Simulation summary

r²SCAN+rVV10 gives the reaction N-H* + AlBr3 → N-AlBr2* + HBr (first ligand exchange) on (0001)-oriented beta-Si$_3$N$_4$ with surface concentrations of 6.0 NH$_2$/nm2 and 6.0 NH/nm2 (1.50 nm² cell) a change in the cell's outward dipole (after the step, with any gaseous product gone, from the surface before the step) of -1.11 e Å.